Computed values

crystal & theory & remark & E$_{segr}$ vs the solute in its ground-state site in bulk Cu (<0 = bound) [eV] \\
\hline
diffusion of Hf within the plane of the Σ3 (111)/[1$\bar{1}$0] symmetric tilt GB of FCC Cu & PBEsol & the same calculation in r2SCAN missed its lab check & 0.05 \\